Calculations on Cr<sub>3</sub>MoW<sub>2</sub> (Amm2) with MS1 yield a calculated band gap of 0.0 eV.

With GGA-PBEsol, we obtain for Ba<sub>2</sub>OPo (P4/nmm) an elastic Debye temperature of 167.7 K.

Calculations on BaCa<sub>2</sub>O<sub>4</sub>Zn (Cmmm) with WC (remark: doubtful: it includes the strain energy of another functional's geometry) yield an energy of mixing from Ca3ZnO4 and Ba3ZnO4 in the Cmmm structure of 42.26 meV/atom.

Calculations on CaZrCu2 (P4/mmm) (on the lattice of CaZrIr2) with optB88-vdW (remark: doubtful) yield a mean Fermi velocity of 3.345 10⁵ m/s.

Calculations on TaRh (P4/mmm) with GGA-PBEsol yield an elastic Debye temperature of 335.1 K.

Calculations on AlBGa<sub>2</sub>Sb<sub>4</sub> (P-42m) with GGA-PBEsol yield a volume of 26 Å³/atom.

With GGA-PBEsol, we obtain for PdNiSi2 (Cm) a bulk modulus of 165 GPa.

Calculations on Ga3BP3Sb (P3m1) with PET-OMAD-S (machine-learned potential) yield a formation energy of 0.0 eV/atom.